DFT (LDA) gives Mg5S4Te (space group I-4m2) (+0.75% isotropic strain within the (001) plane) an energy relative to the unstrained cell of 0.270 meV/atom and a mean in-plane stress, positive in tension of 0.232 GPa.